DFT results

YGa5N6 (space group C2/m)
functional: PBE
mean distance between the gallium site and the 6 closest atoms: 2.187 Å

Sc3Ga2N5 (space group C2/m)
functional: PBE
mean distance between the gallium site and the 6 closest atoms: 2.195 Å

ScGaSi2O7 (space group C2)
functional: PBE
mean distance between the gallium site and the 6 closest atoms: 2.031 Å

Ga2InN3 (space group C2/m)
functional: PBEsol
mean distance between the gallium site and the 6 closest atoms: 2.173 Å

GaSb3Se2Te4 (space group Pm)
functional: PBE+D3(BJ)
mean distance between the gallium site and the 6 closest atoms: 2.852 Å

Sc5GaN6 (space group C2/m)
functional: PBEsol
mean distance between the gallium site and the 6 closest atoms: 2.200 Å

Sr2GaTaO6 (space group C2/m)
functional: PBE
mean distance between the gallium site and the 6 closest atoms: 2.012 Å

YSc2Ga3N6 (space group C2)
functional: PBEsol
mean distance between the gallium site and the 6 closest atoms: 2.189 Å

NaGaP2S7 (space group C2)
functional: PBE
mean distance between the gallium site and the 6 closest atoms: 2.499 Å

Ga2Sb2Se3Te3 (space group Cm)
functional: PBE+D3(BJ)
mean distance between the gallium site and the 6 closest atoms: 2.740 Å

GaCu2InO4 (space group C2/m)
functional: PBEsol
mean distance between the gallium site and the 6 closest atoms: 2.021 Å

Sc3GaN4 (space group C2/m)
functional: r2SCAN
mean distance between the gallium site and the 6 closest atoms: 2.201 Å

Y2Sc2GaN5 (space group C2/m)
functional: r2SCAN
mean distance between the gallium site and the 6 closest atoms: 2.291 Å

Ga3SbSeTe5 (space group Cm)
functional: PBE
mean distance between the gallium site and the 6 closest atoms: 2.983 Å

YScGaN3 (space group Cm)
functional: PBEsol
mean distance between the gallium site and the 6 closest atoms: 2.251 Å

BaCuGaH6 (space group F-43m), lattice parameters set to BaCuAlH6 values
functional: PBEsol
remark: doubtful
mean distance between the gallium site and the 6 closest atoms: 1.900 Å